Co2Sc3 (C2/m)
functional: r2SCAN
width of the magnon spectrum: 434 meV
maximum magnon velocity: 50 km/s

AuMnTi2 (P4/mmm)
functional: r2SCAN
remark: With all its spins parallel, the crystal lies 8.9 meV per spin above this order in r2SCAN, which is far less than in the model. So its spins don't follow the model, and none of these values can be relied on
width of the magnon spectrum: 358 meV
maximum magnon velocity: 29 km/s
minimum spin-wave velocity: 15 km/s

GaMn3Ti4 (P4/mmm)
functional: r2SCAN
width of the magnon spectrum: 580 meV
spin-wave stiffness: 1240 meV Å²
exchange stiffness: 6.9 pJ/m

CrSbS4 (C2/m)
functional: r2SCAN
width of the magnon spectrum: 54 meV

MnWVTi (F-43m)
functional: r2SCAN
width of the magnon spectrum: 322 meV

RhCo6Sc12 (Im-3)
functional: r2SCAN
width of the magnon spectrum: 297 meV

RuAg2O4 (Pnma)
functional: r2SCAN
width of the magnon spectrum: 29 meV

Sc2FeAu (P4/mmm)
functional: r2SCAN
width of the magnon spectrum: 478 meV
spin-wave stiffness: 1820 meV Å²
exchange stiffness: 11 pJ/m

Zr2FeAg (P4/mmm)
functional: r2SCAN
width of the magnon spectrum: 394 meV

CaFeRhC2 (I-4m2)
functional: r2SCAN
width of the magnon spectrum: 281 meV
maximum magnon velocity: 99 km/s
minimum spin-wave velocity: 34 km/s

CoRu3 (P63/mmc)
functional: r2SCAN
width of the magnon spectrum: 97 meV
maximum magnon velocity: 44 km/s

Cs3Cr2Cl7 (I4/mmm)
functional: r2SCAN
width of the magnon spectrum: 156 meV
spin-wave stiffness: 89 meV Å²
exchange stiffness: 0.84 pJ/m